{"formula": "SbAsO₄", "sg": "P2₁/m, #11", "xc": "G0W0 with the Bethe-Salpeter equation (from r2SCAN)", "lowest zero-momentum exciton energy E_X (G0W0/BSE) [eV]": 5.19, "computed binding energy of the exciton associated with the optical gap [eV]": 0.69}
{"formula": "LiBiS₂", "sg": "R3̄m, #166", "xc": "G0W0 with the Wannier-Mott model (from r2SCAN)", "lowest zero-momentum exciton energy E_X (G0W0/BSE) [eV]": 2.14}
{"formula": "NaLiMo₂O₂Br₂F₈", "sg": "P1̄, #2", "xc": "G0W0 with the Bethe-Salpeter equation (from r2SCAN)", "lowest zero-momentum exciton energy E_X (G0W0/BSE) [eV]": 1.37, "binding energy E_b of the lowest singlet exciton (G₀W₀ bands) [eV]": 2.17}
{"formula": "Tl₂ZrTa₂WO₁₁", "sg": "P1̄, #2", "xc": "G0W0 with the Bethe-Salpeter equation (from r2SCAN)", "lowest zero-momentum exciton energy E_X (G0W0/BSE) [eV]": 2.97, "computed binding energy of the exciton associated with the optical gap [eV]": 0.27}
{"formula": "ordered Ga₀.₅Al₀.₅P", "sg": "Pna2₁, #33", "xc": "G0W0 with the Wannier-Mott model (from r2SCAN)", "remark": "with the binding by the Wannier-Mott model", "lowest zero-momentum exciton energy E_X (G0W0/BSE) [eV]": 2.67}
{"formula": "InAlO₃", "sg": "P6₃/mmc, #194", "xc": "G0W0 with the Bethe-Salpeter equation (from r2SCAN)", "lowest zero-momentum exciton energy E_X (G0W0/BSE) [eV]": 4.89, "computed binding energy of the exciton associated with the optical gap [eV]": 0.31}
{"formula": "Hg5S4O14", "sg": "C2", "xc": "G0W0 with the Bethe-Salpeter equation (from r2SCAN)", "lowest zero-momentum exciton energy E_X (G0W0/BSE) [eV]": 3.87, "computed binding energy of the exciton associated with the optical gap [eV]": 0.71}
{"formula": "ilmenite-type TiSnO₃", "xc": "G0W0 with the Bethe-Salpeter equation (from r2SCAN)", "lowest zero-momentum exciton energy E_X (G0W0/BSE) [eV]": 3.03, "computed binding energy of the exciton associated with the optical gap [eV]": 0.27}